Computed values

r2SCAN-D4//PBE0-D3(BJ) gives the gas-phase reaction Ir2Cl6 → 2 IrCl3 (remark: not checked against measurements; an entropy counts only the lowest spin's states; a ground state's spin is unsure) a dissociation enthalpy at 298 K of 234.8 kJ/mol.